IrNi3 (R-3m), (11-20) surface, 6.5 Å film | PET-OMat-S (machine-learned potential) | surface energy 2.4 J/m2